gaseous TiI2 (name: titanium diiodide) was studied in ωB97M-V//ωB97X-D3(BJ) (remark: a ground state's spin is unsure), where its Ti(3d) character of the attached electron's orbital at the anion's equilibrium geometry equals 93 % and its RMS orbital radius of the additional electron in the relaxed negative ion equals 1.2 Å.
Within ωB97M-V//ωB97X-D3(BJ), gaseous TiCp(NH2)2 (name: diamido(cyclopentadienyl)titanium) is found to have a Ti(3d) character of the attached electron's orbital at the anion's equilibrium geometry of 83 %, a C(2p) character of the attached electron's orbital at the anion's equilibrium geometry of 7 % and an RMS orbital radius of the additional electron in the relaxed negative ion of 1.4 Å.
gaseous TiCl2Br (name: bromodichlorotitanium) was studied in ωB97M-V//ωB97X-D3(BJ), where its Ti(3d) character of the attached electron's orbital at the anion's equilibrium geometry equals 84 %, its Br(4p) character of the attached electron's orbital at the anion's equilibrium geometry equals 6 %, its Cl(3p) character of the attached electron's orbital at the anion's equilibrium geometry equals 4 %, its added-electron orbital character not attributable to occupied free-atom shells (geometry-optimized anion) equals 6 % and its RMS orbital radius of the additional electron in the relaxed negative ion equals 1.2 Å.
gaseous TiCl(OH)2 (name: chlorodihydroxotitanium) was studied in ωB97M-V//ωB97X-D3(BJ) (remark: a ground state's spin is unsure), where its Ti(3d) character of the attached electron's orbital at the anion's equilibrium geometry equals 85 %, its Cl(3p) character of the attached electron's orbital at the anion's equilibrium geometry equals 5 %, its added-electron orbital character not attributable to occupied free-atom shells (geometry-optimized anion) equals 7 % and its RMS orbital radius of the additional electron in the relaxed negative ion equals 1.2 Å.
gaseous TiCl(OMe)2 (name: chlorodimethoxotitanium) was studied in ωB97M-V//ωB97X-D3(BJ) (remark: a ground state's spin is unsure), where its Ti(3d) character of the attached electron's orbital at the anion's equilibrium geometry equals 86 %, its Cl(3p) character of the attached electron's orbital at the anion's equilibrium geometry equals 6 %, its added-electron orbital character not attributable to occupied free-atom shells (geometry-optimized anion) equals 6 % and its RMS orbital radius of the additional electron in the relaxed negative ion equals 1.2 Å.
Within ωB97M-V//ωB97X-D3(BJ), gaseous TiCpH2 (name: (cyclopentadienyl)dihydridotitanium) is found to have a Ti(3d) character of the attached electron's orbital at the anion's equilibrium geometry of 92 %, a C(2p) character of the attached electron's orbital at the anion's equilibrium geometry of 6 % and an RMS orbital radius of the additional electron in the relaxed negative ion of 1.3 Å.
Within ωB97M-V//ωB97X-D3(BJ), gaseous TiCl3(OPh) (name: trichloro(phenoxo)titanium) is found to have a Ti(3d) character of the attached electron's orbital at the anion's equilibrium geometry of 73 %, a Cl(3p) character of the attached electron's orbital at the anion's equilibrium geometry of 15 %, an added-electron orbital character not attributable to occupied free-atom shells (geometry-optimized anion) of 9 % and an RMS orbital radius of the additional electron in the relaxed negative ion of 1.3 Å.
Within ωB97M-V//ωB97X-D3(BJ), gaseous TiF2(OH)2 (name: difluorodihydroxotitanium) is found to have a Ti(3d) character of the attached electron's orbital at the anion's equilibrium geometry of 75 %, a F(2p) character of the attached electron's orbital at the anion's equilibrium geometry of 6 %, an added-electron orbital character not attributable to occupied free-atom shells (geometry-optimized anion) of 10 % and an RMS orbital radius of the additional electron in the relaxed negative ion of 1.1 Å.
gaseous TiCl4(AsH3) (name: (arsine)tetrachlorotitanium) was studied in ωB97M-V//ωB97X-D3(BJ), where its Ti(3d) character of the attached electron's orbital at the anion's equilibrium geometry equals 75 %, its Cl(3p) character of the attached electron's orbital at the anion's equilibrium geometry equals 17 %, its added-electron orbital character not attributable to occupied free-atom shells (geometry-optimized anion) equals 8 % and its RMS orbital radius of the additional electron in the relaxed negative ion equals 1.3 Å.
gaseous TiF4(PMe3) (name: tetrafluoro(trimethylphosphine)titanium) was studied in ωB97M-V//ωB97X-D3(BJ), where its Ti(3d) character of the attached electron's orbital at the anion's equilibrium geometry equals 77 %, its F(2p) character of the attached electron's orbital at the anion's equilibrium geometry equals 13 %, its added-electron orbital character not attributable to occupied free-atom shells (geometry-optimized anion) equals 9 % and its RMS orbital radius of the additional electron in the relaxed negative ion equals 1.1 Å.
gaseous TiCl2I (name: dichloroiodotitanium) was studied in ωB97M-V//ωB97X-D3(BJ), where its Ti(3d) character of the attached electron's orbital at the anion's equilibrium geometry equals 84 %, its I(5p) character of the attached electron's orbital at the anion's equilibrium geometry equals 7 %, its added-electron orbital character not attributable to occupied free-atom shells (geometry-optimized anion) equals 6 % and its RMS orbital radius of the additional electron in the relaxed negative ion equals 1.3 Å.
Within ωB97M-V//ωB97X-D3(BJ), gaseous TiCpF (name: (cyclopentadienyl)fluorotitanium) (remark: a ground state's spin is unsure) is found to have a Ti(3d) character of the attached electron's orbital at the anion's equilibrium geometry of 87 %, a C(2p) character of the attached electron's orbital at the anion's equilibrium geometry of 9 % and an RMS orbital radius of the additional electron in the relaxed negative ion of 1.4 Å.
gaseous TiOCl2 (name: dichlorooxotitanium) was studied in ωB97M-V//ωB97X-D3(BJ), where its Ti(3d) character of the attached electron's orbital at the anion's equilibrium geometry equals 78 %, its Ti(4s) character of the attached electron's orbital at the anion's equilibrium geometry equals 15 % and its RMS orbital radius of the additional electron in the relaxed negative ion equals 1.3 Å.